Simulation summary

1. clean α-Al2O3(0001) slab, C atom (in C4H12NSi; bonded to 3 H and N; one of 2 alike) of reacted SiMe2(NMe2)2 (split into C4H12NSi (on Al and O) and C2H6N (on Al)), coverage 0.73 × 10¹⁴ cm⁻²: HSE06 ΔSCF on r2SCAN+rVV10 geometries (remark: not checked against measurements; other products may be lower) C 1s binding energy shift relative to C bonded to 3 H and one N in gas-phase SiMe2(NMe2)2 -0.14 eV
2. C6H4N3⁻ binding to [Ru(H2O)6]³⁺ in water (giving [Ru(C6H5N3)(OH)(H2O)4]²⁺ + H2O), ligand, in any protonation state: benzotriazole: ωB97M-V/SMD//B3LYP-D4 with no outer waters (remark: this method missed its lab check; the method's mean absolute error on like measurements is 8.1 log units) lg K for complex formation at 25 °C 25.4, standard free energy of reaction (ΔG°_r, 25 °C) -144.8 kJ/mol
3. reaction Mo((CH3)3CN)2(N(CH3)2)2* → Mo(CH3C(CH2)(CH3)N)((CH3)3CN)(N(CH3)2)2* + H* on Mo(110) precovered with 4.6 NH per nm², 1.75 nm² of surface per periodic cell: r2SCAN+rVV10//rev-vdW-DF2 (remark: the same calculation in rev-vdW-DF2 missed its lab check on clean surfaces' barriers) activation barrier relative to the adsorbed reactant 0.83 eV, apparent activation energy relative to the gas-phase reactant -3.14 eV, change in transition-state energy from the clean surface, with both energies relative to the gas 1.34 eV
4. clean Si(100)-p(2×2) with buckled dimers, reaction GeCl4 → GeCl3* + Cl*, cell footprint 1.18 nm², gas pressure set to 10 Pa: transition-state theory on HSE06-D3(BJ)//r2SCAN+rVV10 (remark: r2SCAN+rVV10 missed its lab check on sticking probabilities; a lower path may exist; a lower, reacted state exists) Arrhenius activation energy of the reaction from the adsorbed state at 250 °C 0.12 eV, log k (base 10, k in s⁻¹) for the surface reaction from the adsorbed state at 250 °C 11.1, log10 of the reverse rate constant in s⁻¹ at 250 °C -15.4, log10 of the reaction probability per impingement at T = 250 °C -0.1
5. O vacancy in a stack of orthorhombic Hf0.5Zr0.5O2 between W(001) electrodes with 6.0 more O per nm², o-Hf0.5Zr0.5O2, interface 2, distance to outer electrode plane 8.9 Å, first shell 2 Hf + 1 Zr, 7.5×10¹³/cm²: LAK (remark: one site in one model; the charge is unsure) defect charge state with E_F aligned to the electrode Fermi level 2 e
6. baddeleyite (zirconium dioxide), carbon at the oxygen position neighboring germanium at the zirconium position (C_O–Ge_Zr), charge +2, on the O site with 3 Zr at 2.05 to 2.16 Å, atom: O with 1 C at 1.28 Å and 2 Zr at 2.21 to 2.46 Å, 1.3 Å from the defect: HSE06 ΔSCF on r2SCAN geometries (remark: such values missed their lab check) oxygen 1s core-electron binding energy minus its value at the same site in the defect-free lattice 3.13 eV, O 1s binding energy minus its site-averaged value in the defect-free lattice 2.88 eV
7. NH2/NH-terminated amorphous Si3N4 (4.3 NH2/nm², 4.3 NH/nm²), reaction NH2* + Si(nBu)(OH)3 → C4H11O3Si* + NH3 (Si(nBu)(OH)3 = butyltrihydroxysilane), cell footprint 1.16 nm², gas pressure set to 10 Pa: transition-state theory on ωB97M-V//r2SCAN+rVV10 (remark: r2SCAN+rVV10 missed its lab check on sticking probabilities; its edge-sharing tetrahedra may be unusually reactive; one patch of a glass that a learned potential made; the slab has a lower form; with estimated vibrations) Arrhenius activation energy of the reaction from the adsorbed state at 250 °C 1.12 eV, log k (base 10, k in s⁻¹) for the surface reaction from the adsorbed state at 250 °C 1.5, log10 of the reverse rate constant in s⁻¹ at 250 °C -1.8, log10 of the reaction probability per impingement at T = 250 °C -6.0
8. Si–C scission (cluster: Si(OH)F2-CH3, model for: low-k OSG, etchant: aq. HF2⁻), extra explicit waters: 3, etchant: 1 M, mechanism: associative, path: alternative to the lowest found: ωB97M-V/C-PCM//B3LYP-D4 (remark: this method missed its lab check) free energy of activation ΔG_act (25 °C, max. rise from reactants or any prior minimum) 143.0 kJ/mol
9. single hydrogen atom per cell adsorbed on the (110) face of fluorite-phase PtAl2, surface cell area 148 Å²: PBEsol+SOC + Boltzmann transport (remark: the same calculation in r2SCAN missed its lab check on pure metals) fraction of drift momentum lost in surface scattering, 1 - p (0 if specular) 0.470, current-direction-averaged slope of film resistivity versus inverse thickness per surface, thick-film limit 7.25 μΩ cm nm, Δρ·d per surface, thick-film limit, I ∥ [1-10] 6.34 μΩ cm nm, Δρ·d per surface, thick-film limit, I ∥ [001] 8.17 μΩ cm nm, σ_diff per defect 18.8 Å², increase in ρt over the clean surface, normalized to 1 defect per nm² 2.90 μΩ cm nm
10. an isolated pair of neutral Nb and Cs atoms, lowest electronic state found, spin-unrestricted: scalar-relativistic r2SCAN net number of unpaired spins at a separation of 0.8 Å 2, net number of unpaired spins at a separation of 0.9 Å 2, net number of unpaired spins at a separation of 1 Å 2, net number of unpaired spins at a separation of 1.1 Å 2, net number of unpaired spins at a separation of 1.2 Å 2, net number of unpaired spins at a separation of 1.3 Å 4
11. gaseous ReO2, name: rhenium dioxide: B2GP-PLYP-D3(BJ)//ωB97X-D3(BJ) (remark: not checked against measurements) VEA 2.40 eV, AEA 2.44 eV, anion vertical electron detachment energy (VEDE) 2.46 eV
12. zinc telluride, nitrogen at an interstitial site (N_i): r2SCAN+rVV10 (remark: this charge state isn't settled) net atomic charge of N from Bader analysis, defect charge state +1 -1.14 e
13. reaction HF* → F* + H* on Si-terminated tetragonal MoSi2(112) precovered with 14.5 F per nm², 1.24 nm² of surface per periodic cell: harmonic transition-state theory on rev-vdW-DF2 (remark: this method missed its lab check on clean surfaces' barriers; the surface itself rearranges; an adsorbed state may be short-lived; the layer has a lower arrangement that the search missed; the layer rearranges into a higher form than its reference, and a lower one may exist; may include a further rebuilding of the surface) base-10 logarithm of the forward reaction rate constant in s⁻¹ at 200 °C 3.3, base-10 logarithm of the forward reaction rate constant in s⁻¹ at 300 °C 4.7, base-10 logarithm of the forward reaction rate constant in s⁻¹ at 400 °C 5.8
14. interstitial fluorine in amorphous indium zinc oxide (In:Zn = 1:1), site of a three-coordinate fluoride anion at charge -1, F bound to two Zn atoms at 2.07 and 2.50 Å and one In at 2.27 Å, Fermi energy at the conduction band edge, with respect to ½F2: DFT (r2SCAN) (remark: a learned potential made the glass; not checked against measurements; one site in one model) formation energy in charge state -1 -2.88 eV
15. rock salt AlN with Mg on 4.17% of the cation sites and Sn on 4.17% of the cation sites, stress-free, one quasi-random Al44Mg2Sn2N48 cell: HSE06 on r2SCAN+rVV10 geometries (remark: this method missed its lab check) computed band gap (counting any defect levels) 4.99 eV
16. Ru (0001), bare, reaction [C5H7O2]* + MoCl5 → Cl* + [C5H7O2]MoCl4* at a full inhibitor layer of acetylacetone (enol) (bound by Hacac → C5H7O2* + ½ H2; 2.5 per nm²), cell footprint 1.57 nm²: optB88-vdW//r2SCAN+rVV10 (remark: not checked against measurements; from a constrained structure, not a true saddle; the top may be a constrained point on the way into the layer) energy of the transition state with respect to the separated reactants -1.24 eV